Calculated properties

At the DFT (PBEsol) level, GaFeMn4 in C2/m, #12 (remark: doubtful) shows a net magnetic moment μ of 0.46 μB per atom. According to PET-OMat-S+D3(BJ) (machine-learned potential), HfZr2PtSe8 in Pm has a mean atomic volume of 23.3 Å³/atom. According to MACE-MPA-0 (machine-learned potential), Nb2RuCo3 in R-3m (remark: without LO-TO splitting) has a highest Γ-point phonon frequency of 309 cm-1. At the rev-vdW-DF2 level, PtTe2O6F2 in P-3 shows an electronic density of states near the Fermi level (within about 0.4 eV) of 0.385 states/eV per atom. At the r2SCAN50 level, C24H20Si in P-42_1c, #114 (+0.5% (110) biaxial strain) shows a calculated lowest direct band-gap energy E_dir of 7.664 eV. At the r2SCAN+D4 level, C2H4S2 in Pna21 (+2.25% shear strain between [010] and [100]) (remark: doubtful: the cell may not be fully relaxed) shows an electron band mass of 2.41 m₀. At the PBEsol+DMFT level, MgSc2Rh in P4/mmm shows a calculated energy gap of 0.00 eV. At the MACE-MPA-0 (machine-learned potential) level, AlTl2MgCa in I-4m2, #119 (remark: without LO-TO splitting) shows a highest Γ-point phonon frequency of 205 cm-1.